formula, system, method, remark, A_iso(¹⁷⁷Hf) [MHz], ¹⁷⁷Hf anisotropic hyperfine parameter b (A∥ = a + 2b) [MHz]
baddeleyite-type HfO₂, "iron at an interstitial site (Feᵢ), charge +2, spin 2, about Ci symmetry, nucleus: Hf with 7 O at 2.03 to 2.24 Å, 3.79 Å from the atom with the most spin, mean of 2 alike", r²SCAN on HSE06 geometries, hardly checked against measurements for such a metal; the isotropic part lacks core polarization, 1.67, 0.23